Mg2ZnO3 (I4/mmm) (-1.2% uniaxial strain along [110]) was studied in PBE0, where its computed direct band gap equals 5.919 eV. Within MS1, TaZrCN (P6₃mc, #186) is found to have an electronic density of states near the Fermi level (within about 0.2 eV) of 0.247 states/eV per atom. Within BLYP, Sc3Ni2Zn (P4/mmm) is found to have a volume of 17.1 Å^3/atom. Within AM05+SOC, TiBiSe₂ (P-6m2, #187) is found to have a total magnetic moment per atom of 0.12 μB per atom. ScNiGe (P-62m) was studied in GGA-PBEsol, where its ΔEf equals -0.84 eV per atom. Within r2SCAN meta-GGA, CaSi₂Al₂ (P4/nmm, #129) is found to have a computed band gap of 0.00 eV. As measured, CaSi2Al2 (CaSi2Al2 type, P-3m1) has a band gap of 0 eV (a metal, no gap). Within PET-OMAD-S (machine-learned potential), Al₄P₂AsSb (P-42m, #111) is found to have a bulk modulus of 69 GPa. TaPd₂ (Immm, #71) (+3.6% biaxial strain in the (001) plane) was studied in r2SCAN meta-GGA (remark: doubtful: the average over energy may be far from the value at the Fermi level itself, and can even change the other way), where its electronic density of states near the Fermi level (within about 0.2 eV) equals 0.599 states/eV per atom.